Calculated properties

PBEsol with the coupling to phonons predicts that AuSrGeH (space group P3m1) has a γ of 4.33 mJ/(mol K²).

PBEsol with the coupling to phonons predicts that ReOs3 (space group P63/mmc) has a γ of 6.72 mJ/(mol K²).

PBEsol with the coupling to phonons gives HgAgMgLi (space group F-43m) a γ of 3.94 mJ/(mol K²).

PBEsol with the coupling to phonons gives RhMgSrH6 (space group F-43m) a γ of 16.51 mJ/(mol K²).

PBEsol with the coupling to phonons predicts that Al3Be4B4 (space group I4/mmm) has a γ of 6.03 mJ/(mol K²).

PBEsol with the coupling to phonons predicts that Cu2NaP2 (space group I4/mmm) has a γ of 2.98 mJ/(mol K²).

PBEsol with the coupling to phonons predicts that Ni2CuCdN (space group P4/mmm) has a γ of 4.17 mJ/(mol K²).

PBEsol with the coupling to phonons predicts that AgCu4Ti (space group F-43m) has a γ of 22.74 mJ/(mol K²).

PBEsol with the coupling to phonons gives Bi3PbSc3Th (space group R3m) a γ of 5.77 mJ/(mol K²).

PBEsol with the coupling to phonons predicts that TiAl3-type Ga3Hf has a γ of 3.04 mJ/(mol K²).

PBEsol with the coupling to phonons predicts that Y2AsTe3 (space group P-4m2) has a γ of 2.71 mJ/(mol K²).

PBEsol with the coupling to phonons predicts that InTe (space group Fm-3m) has a γ of 3.25 mJ/(mol K²).

PBEsol with the coupling to phonons predicts that YRhGeH (space group P4/nmm) has a γ of 5.47 mJ/(mol K²).

PBEsol with the coupling to phonons gives RaAg2 (space group I41/amd) a γ of 4.28 mJ/(mol K²).

PBEsol with the coupling to phonons gives BiPtCa (space group F-43m) a γ of 6.82 mJ/(mol K²).

PBEsol with the coupling to phonons predicts that In5Sb (space group C2/m) has a γ of 11.61 mJ/(mol K²).

PBEsol with the coupling to phonons gives Rh2HfLi (space group Fm-3m) a γ of 5.06 mJ/(mol K²).

PBEsol with the coupling to phonons predicts that antifluorite diberyllium boride has a γ of 2.72 mJ/(mol K²).

PBEsol with the coupling to phonons predicts that Be2Ti2Ge (space group Cmmm) has a γ of 5.71 mJ/(mol K²).

PBEsol with the coupling to phonons predicts that Y2La3C (space group P63/mmc) has a γ of 19.10 mJ/(mol K²).

PBEsol with the coupling to phonons gives Ca3Zn (space group Cmcm) a γ of 12.68 mJ/(mol K²).

PBEsol with the coupling to phonons predicts that LaAgAl2 (space group R-3m) has a γ of 8.25 mJ/(mol K²).

PBEsol with the coupling to phonons gives CuLi4As2 (space group R3m) a γ of 6.07 mJ/(mol K²).

PBEsol with the coupling to phonons predicts that AuNa2 (space group I4/mcm) has a γ of 2.57 mJ/(mol K²).

PBEsol with the coupling to phonons predicts that ZrYN2 (space group I41/amd) has a γ of 3.57 mJ/(mol K²).

PBEsol with the coupling to phonons gives AlGaLa (space group P-6m2) a γ of 5.72 mJ/(mol K²).

PBEsol with the coupling to phonons gives ZnZr2N (space group Cmcm) a γ of 9.14 mJ/(mol K²).

PBEsol with the coupling to phonons gives Be2PtLi (space group Fm-3m) a γ of 4.63 mJ/(mol K²).

PBEsol with the coupling to phonons predicts that CdAgSb (space group F-43m) has a γ of 3.60 mJ/(mol K²).

PBEsol with the coupling to phonons predicts that InHgNb3Ti3 (space group R3) has a γ of 67.93 mJ/(mol K²).

PBEsol with the coupling to phonons gives Sn3Li (space group Pm-3m) a γ of 9.23 mJ/(mol K²).

PBEsol with the coupling to phonons gives Nb3Zr2Se (space group P4/nmm) a γ of 29.28 mJ/(mol K²).